TiO2(B) (C2/m), (100) surface, 11.5 Å film
functional: LDA
surface energy: 1.0 J/m2
experiment: TiO2 (rutile, P42/mnm): mean surface energy = 2.2 J/m² (calorimetry)